compound, space group, case, functional, remark, result
Nb2Pd9Zn, P4/mmm, "neutral O interstitial, 24-atom cell", optPBE-vdW, "doubtful: the average over energy may be far from the value at the Fermi level itself, and can even change the other way", DOS near EF (about ±0.4 eV) 0.416 states/eV per atom
ordered Mg0.75Zn0.25Ga, P-1, "neutral Mg antisite on the Ga site (Mg_Ga), supercell of 32 atoms", PBEsol, -, DOS near EF (about ±0.4 eV) 0.363 states/eV per atom
CaHfPd6, P4/mmm, -, PBEsol, -, DOS near EF (about ±0.4 eV) 0.620 states/eV per atom
MgZr3Pt2PdAl2, Cm, "neutral Mg antisite on the Pt site (Mg_Pt), supercell of 27 atoms", r2SCAN+SOC, -, DOS near EF (about ±0.4 eV) 0.502 states/eV per atom
Pd5BiAs, P4/mmm, "neutral Bi-on-As antisite, 28-atom cell", v2-sregTM, -, DOS near EF (about ±0.4 eV) 0.525 states/eV per atom
Fe3Ge, Pm-3m, "Ag substitutional on Ge (Ag_Ge), doped with 12.5% silver", MVS, -, DOS near EF (about ±0.4 eV) 0.521 states/eV per atom; spin polarization around the Fermi energy -22.74 %; total spin moment per cell 61.52 μ_B; highest spin moment of any atom 2.692 μ_B
ordered Hf0.5Ti0.5IrCoZn, P-4m2, "Mg substitutional on Ti (Mg_Ti), 1-in-4 replacement", PBEsol, -, DOS near EF (about ±0.4 eV) 0.423 states/eV per atom
Hf2NbMo3, R-3m, "W substitutional on Hf (W_Hf), 1-in-8 replacement", r²SCAN, -, DOS near EF (about ±0.4 eV) 0.565 states/eV per atom
Zr7Te, Fm-3m, "P substitutional on Te (P_Te), 1-in-4 replacement", r2SCAN+SOC, -, DOS near EF (about ±0.4 eV) 1.121 states/eV per atom
Co2B, I4/mcm, "Mo substitutional on Co (Mo_Co), 1-in-16 replacement", BEEF-vdW, -, DOS near EF (about ±0.4 eV) 0.969 states/eV per atom; spin polarization around the Fermi energy -43.57 %; total spin moment per cell 12.44 μ_B; highest spin moment of any atom 1.353 μ_B
ordered Hf0.5Ti0.5WSi2, Pm, "Sb substitutional on Si (Sb_Si) (site 1 of 4), 1-in-16 replacement", PBEsol, -, DOS near EF (about ±0.4 eV) 0.425 states/eV per atom
Ru6CoAg, P4/mmm, "Au substitutional on Ag (Au_Ag), 1-in-4 replacement", optB86b-vdW, -, DOS near EF (about ±0.4 eV) 1.312 states/eV per atom
Ga5AlSn, P4/mmm, "neutral H in an interstitial position (H_i), supercell of 28 atoms", PBEsol, -, DOS near EF (about ±0.4 eV) 0.388 states/eV per atom
Ca2IrNi4Sb3, C222, "Cu substitutional on Ni (Cu_Ni) (site 3 of 3), 1-in-12 replacement", r2SCAN+rVV10, -, DOS near EF (about ±0.4 eV) 0.751 states/eV per atom
PtNi2Cu3, R-3m, -, r²SCAN, -, DOS near EF (about ±0.4 eV) 0.719 states/eV per atom; spin polarization around the Fermi energy -50.53 %; highest spin moment of any atom 0.692 μ_B
La2PdGe2, C2/m, -, rev-vdW-DF2, -, DOS near EF (about ±0.4 eV) 0.637 states/eV per atom